Calculated properties

With r2SCAN meta-GGA, we obtain for the point defect In_Ga (site 6 of 6) in Ga6NP2As3 (Pm) (substituted fraction x = 1/12) a lattice constant a of 6.656 Å, a lattice constant b of 3.868 Å, a lattice constant c of 9.413 Å, a mean distance from the doped site to its 4 nearest neighbours of 2.506 Å and a change in volume per atom of 2.234 %.

Calculations on LaFe2Si (R3m) with DFT-LDA yield a net magnetic moment of 0.51 μB/atom.

With DFT (PBEsol), we obtain for ordered In0.5Ga0.5As0.5Sb0.5 (Pmm2) a theoretical gap between filled and empty levels of 0.000 eV.

With HSE06+D3(BJ), we obtain for ordered GaTe0.25Se0.25S0.5 (Cm) an onset of strong absorption (10 per μm) of 3.409 eV, a reflectance at 589 nm of 24.09 %, a refractive index at 589 nm of 2.925, an extinction coefficient at 589 nm of 0.089, a refractive index at 193 nm of 2.283 and an extinction coefficient at 193 nm of 2.229.

With r2SCAN meta-GGA, we obtain for Ca substituting for La (next to 12 La) in La5Au (P4/mmm) (1 in 20) a density of states within about 0.4 eV of the Fermi level of 1.267 states/eV per atom.

Calculations on the point defect Sb_Ge in orthorhombic copper germanate (12.5% Sb-doped) with PBEsol+DMFT (remark: not the ground state) yield a largest lasting moment of a d shell in the paramagnet of 0.871 μB and a largest instantaneous moment of a d shell of 0.947 μB.

Calculations on ordered Al0.125In0.875P0.25Sb0.75 (Pm) with HSE06 hybrid DFT yield a theoretical band gap of 0.00 eV.

Calculations on the Nb-Pt-Cu compound NbPtCu (P-6m2) with r²SCAN+SOC (remark: doubtful: it includes the strain energy of another functional's geometry) yield a formation energy of -0.43 eV/atom.

Calculations on ordered Cd0.2Hg0.4Zn0.4Te (I-4m2) with DFT (PBEsol) yield a lowest optical phonon at the zone centre (negative if imaginary) of 19.67 cm⁻¹.

Calculations on the Ti-Sn compound Ti5Sn2 (C2/m) with HSE06 hybrid DFT yield a density of states within about 0.4 eV of the Fermi level of 0.671 states/eV per atom.

With MACE-MPA-0 (machine-learned potential), we obtain for the (0001) surface plane of Ni-Zn-Ga compound Ni6ZnGa8 (R-3) (9.7 Å thick layer) a surface energy of 1.27 J/m2.

With DFT (PBEsol), we obtain for the (101) surface plane of Ba-Ag-Zn compound BaAg4Zn4 (I4/m) (8.1 Å thick layer) (remark: doubtful: the cell, or its vacuum, may be too small for this result) a surface energy of 0.89 J/m2.